Tl$_3$InSe$_2$ in C2/m, No. 12; r2SCAN+rVV10; free-carrier plasma frequency: 1.82 eV; root-mean-square Fermi velocity: 5.33 ×10⁵ m/s; bulk resistivity × electron mean free path: 83.6 ×10⁻¹⁶ Ω m²; min. plasma freq.: 1.65 eV; maximum plasma frequency: 1.97 eV; ρ × λ (best axis): 72.9 ×10⁻¹⁶ Ω m²
Co$_3$Al in Pm-3m, No. 221; r2SCAN; free-carrier plasma frequency: 4.57 eV; root-mean-square Fermi velocity: 4.08 ×10⁵ m/s; bulk resistivity × electron mean free path: 11.2 ×10⁻¹⁶ Ω m²; current spin polarisation P: 46 %
NiZn4 in I4/m; r2SCAN; free-carrier plasma frequency: 6.34 eV; root-mean-square Fermi velocity: 9.25 ×10⁵ m/s; bulk resistivity × electron mean free path: 12.2 ×10⁻¹⁶ Ω m²; min. plasma freq.: 6.22 eV; maximum plasma frequency: 6.56 eV; ρ × λ (best axis): 11.4 ×10⁻¹⁶ Ω m²
Y$_8$SnBi$_3$Te$_4$ in R-3m, No. 166; r2SCAN+rVV10; free-carrier plasma frequency: 4.01 eV; root-mean-square Fermi velocity: 7.58 ×10⁵ m/s; bulk resistivity × electron mean free path: 23.5 ×10⁻¹⁶ Ω m²; min. plasma freq.: 4.00 eV; maximum plasma frequency: 4.03 eV; ρ × λ (best axis): 23.3 ×10⁻¹⁶ Ω m²